LiSn2P2 in R-3m
functional: r²SCAN
mass density: 4.60 g/cm^3
energy relative to competing phases: 12 meV atom⁻¹
cohesive energy (E_coh): 3.24 eV/atom
DOS at the Fermi level: 0.25 per eV per atom

SiAs2 in Pnnm
functional: r2SCAN+rVV10
mass density: 5.22 g/cm^3
energy relative to competing phases: 139 meV atom⁻¹
cohesive energy (E_coh): 3.61 eV/atom
DOS at the Fermi level: 0.17 per eV per atom
measured: SiAs2 (Pbam): density = 4.3 g/cm³